{"compound": "a-InGaZnO (In:Ga:Zn = 2:1:2)", "system": "H atom (neighbours In at 1.76 Å (which has 4 O); nearest O at 2.65 and 2.79 Å) at an O vacancy holding one H (charge +1; as H on metal; the missing O was bonded to 2 In and 1 Zn; nearest metals In at 2.1 Å, Zn at 2.5 Å, Zn at 2.6 Å, In at 2.7 Å and Zn at 3.2 Å)", "method": "r²SCAN", "remark": "such values missed their lab check, which had only other elements; a learned potential made the glass", "C_Q (e²qQ/h) of ²H [MHz]": 0.053, "quadrupolar asymmetry": 0.12}
{"compound": "adsorbed Al 2-mer on clean rutile-type TiO2(110)", "system": "adsorbed without reacting with the surface", "method": "GGA-PBEsol", "remark": "the same calculation in r2SCAN+rVV10 missed its lab check; an atom lies within the surface; the lowest form lies wholly beneath the top layer; the two forms lie at unlike depths, so it's no preference of shape; depends on the slab's thickness", "energy of the heaped or upright form relative to the flat-lying form [eV]": 3.87}
{"compound": "CH3CH2CH2CH3* → CH3CH2CH2CH2* + H*, Al/Cu-terminated η2-CuAl(001), axes b < c < a", "method": "rev-vdW-DF2", "C–H distance in the transition state, breaking bond [Å]": 1.58, "imaginary frequency of the transition state (magnitude, rigid slab) [cm-1]": 1196, "Q_ads^TS (Bader, net) [e]": -0.59, "ΔE_ZPE‡ for the forward reaction [eV]": -0.16}
{"compound": "entrance-channel complex of the gas-phase Sn(CH3)Cl + Al(CH3)3 → Sn(CH3)2 + Al(CH3)2Cl exchange reaction", "system": "singlet state", "method": "r2SCAN-D4//ωB97X-D3(BJ)", "remark": "not checked against measurements", "ΔH_298 with respect to the isolated reactants [kJ/mol]": -50.1}